DFT results

[HSE06 hybrid DFT] monoclinic ZrO2 (P21/c), Ti on Zr's site next to a vacancy of O, charge -1, spin 1/2, on the O site with 3 Zr at a mean 2.09 Å, about C1 symmetry, nucleus: O with 3 Zr at 2.12 to 2.26 Å and 1 Ti at 2.18 Å, 2.18 Å from the atom with the most spin: isotropic ¹⁷O HFCC = 2.79 MHz, ¹⁷O anisotropic hfi parameter (A∥ − a)/2 = 2.06 MHz, Voronoi spin population of the atom = 0.017 electrons, p-orbital spin population in the atom's PAW sphere = -0.003 electrons
[DD-PBE0 on HSE06 geometries] ordered Hf0.5Zr0.5O2 (Pc), C incorporated on the O sublattice next to Y incorporated on the Hf sublattice, polar orthorhombic phase, Hf and Zr in alternate (001) planes, charge 0, spin 1/2, on the O site with 2 Hf and 2 Zr at a mean 2.19 Å, about C1 symmetry, nucleus: O with 1 C at 1.43 Å, 2 Zr at 2.17 to 2.22 Å and 2 Hf at 2.58 to 2.73 Å, 1.43 Å from the atom with the most spin (remark: this charge is never the stable one): isotropic ¹⁷O HFCC = -10.6 MHz, ¹⁷O anisotropic hfi parameter (A∥ − a)/2 = -18.6 MHz, ¹⁷O nuclear quadrupole coupling e²Qq/h = -7.56 MHz, Voronoi spin population of the atom = 0.107 electrons
[DD-PBE0 on HSE06 geometries] HfO2 (Pca21), La incorporated on the Hf sublattice next to an interstitial H atom, charge -1, spin 1/2, about C1 symmetry, nucleus: O with 1 H at 1.61 Å, 2 Hf at 2.03 to 2.09 Å and 1 La at 2.26 Å, 1.61 Å from the atom with the most spin (remark: this charge is never the stable one; the electron may be partly the host's own): isotropic ¹⁷O HFCC = -93.6 MHz, ¹⁷O anisotropic hfi parameter (A∥ − a)/2 = -41.8 MHz, ¹⁷O nuclear quadrupole coupling e²Qq/h = -3.86 MHz, Voronoi spin population of the atom = 0.251 electrons
[PBEsol on HSE06 geometries] hafnon (HfSiO4), Y incorporated on the Hf sublattice next to Y incorporated on the Hf sublattice, charge 0, spin 1, about C2h symmetry, nucleus: O with 1 Si at 1.68 Å and 2 Y at 2.35 to 2.45 Å, with the most spin, mean of 2 alike: isotropic ¹⁷O HFCC = -7.90 MHz, ¹⁷O anisotropic hfi parameter (A∥ − a)/2 = -34.0 MHz, ¹⁷O nuclear quadrupole coupling e²Qq/h = -6.64 MHz, Voronoi spin population of the atom = 0.462 electrons
[HSE06 hybrid DFT] monoclinic Ga2O3, Pd incorporated on the Ga sublattice, charge 0, spin 1/2, on the Ga site with 6 O at a mean 2.00 Å, about C1 symmetry, nucleus: O with 3 Ga at 1.88 to 2.10 Å and 1 Pd at 2.06 Å, 2.06 Å from the atom with the most spin: isotropic ¹⁷O HFCC = -20.3 MHz, ¹⁷O anisotropic hfi parameter (A∥ − a)/2 = -4.80 MHz, ¹⁷O nuclear quadrupole coupling e²Qq/h = -2.95 MHz, η = 0.68, Voronoi spin population of the atom = 0.024 electrons, integrated s spin density inside the atomic PAW sphere = 0.002 electrons
[DD-PBE0 on HSE06 geometries] rock-salt MgO, Hg incorporated on the Mg sublattice, charge -1, spin 1/2, about Oh symmetry, nucleus: O with 6 Mg at 2.08 to 2.13 Å, 4.74 Å from the atom with the most spin, mean of 24 alike: isotropic ¹⁷O HFCC = -3.68 MHz, ¹⁷O anisotropic hfi parameter (A∥ − a)/2 = -0.20 MHz, ¹⁷O nuclear quadrupole coupling e²Qq/h = 0.51 MHz, Voronoi spin population of the atom = 0.001 electrons
[PBEsol on HSE06 geometries] bixbyite In2O3, Si incorporated on the In sublattice next to Zn incorporated on the In sublattice, charge +1, spin 1/2, on the In site with 6 O at a mean 2.19 Å and the In site with 6 O at a mean 2.19 Å, about C1 symmetry, nucleus: O with 1 Si at 1.65 Å and 1 In at 2.33 Å, 2.23 Å from the atom with the most spin (remark: a lower, rearranged state exists): isotropic ¹⁷O HFCC = -30.0 MHz, ¹⁷O anisotropic hfi parameter (A∥ − a)/2 = -63.2 MHz, ¹⁷O nuclear quadrupole coupling e²Qq/h = 6.48 MHz, Voronoi spin population of the atom = 0.400 electrons
[HSE06 hybrid DFT] hexagonal La2O3 (P-3m1), Co incorporated on the La sublattice, charge -1, spin 3/2, about C3v symmetry, nucleus: O with 1 Co at 2.08 Å and 4 La at 2.33 to 3.24 Å, 2.08 Å from the atom with the most spin: isotropic ¹⁷O HFCC = -11.3 MHz, ¹⁷O anisotropic hfi parameter (A∥ − a)/2 = -2.83 MHz, ¹⁷O nuclear quadrupole coupling e²Qq/h = -2.66 MHz, η = 0.00, Voronoi spin population of the atom = 0.055 electrons, integrated s spin density inside the atomic PAW sphere = 0.004 electrons
[r2SCAN on HSE06 geometries] θ-Al2O3 (C2/m), N incorporated on the O sublattice next to Si incorporated on the Al sublattice, charge +1, spin 1/2, on the Al site with 4 O at a mean 1.77 Å and the O site with 3 Al at a mean 1.79 Å, about C1 symmetry, nucleus: O with 3 Al at 1.76 to 1.88 Å, 2.73 Å from the atom with the most spin (remark: in a test radical the isotropic part was over 25% off the all-electron value): isotropic ¹⁷O HFCC = -2.28 MHz, ¹⁷O anisotropic hfi parameter (A∥ − a)/2 = -3.36 MHz
[DD-PBE0 on HSE06 geometries] zincite (ZnO), N incorporated on the O sublattice next to S incorporated on the O sublattice, charge 0, spin 1/2, about Cs symmetry, nucleus: O with 4 Zn at 1.97 to 1.99 Å, 3.13 Å from the atom with the most spin, mean of 2 alike: isotropic ¹⁷O HFCC = -9.21 MHz, ¹⁷O anisotropic hfi parameter (A∥ − a)/2 = -4.96 MHz, ¹⁷O nuclear quadrupole coupling e²Qq/h = -0.21 MHz, Voronoi spin population of the atom = 0.028 electrons
[PBEsol on HSE06 geometries] rutile (TiO2), Ni incorporated on the Ti sublattice, charge +1, spin 1/2, about C1 symmetry, nucleus: O with 1 Ni at 1.85 Å and 2 Ti at 2.19 to 2.24 Å, with the most spin (remark: this charge is never the stable one; the ground state is unsure): isotropic ¹⁷O HFCC = -17.5 MHz, ¹⁷O anisotropic hfi parameter (A∥ − a)/2 = -69.8 MHz, ¹⁷O nuclear quadrupole coupling e²Qq/h = -2.14 MHz, Voronoi spin population of the atom = 0.494 electrons
[HSE06 hybrid DFT] alpha-quartz SiO2, N incorporated on the O sublattice next to an interstitial Na atom, charge -1, spin 1/2, about C1 symmetry, nucleus: O with 2 Si at 1.59 to 1.66 Å, 1.66 Å from the atom with the most spin (remark: this charge is never the stable one): isotropic ¹⁷O HFCC = -15.9 MHz, ¹⁷O anisotropic hfi parameter (A∥ − a)/2 = -1.94 MHz, ¹⁷O nuclear quadrupole coupling e²Qq/h = -5.37 MHz, η = 0.45, Voronoi spin population of the atom = 0.014 electrons, integrated s spin density inside the atomic PAW sphere = 0.002 electrons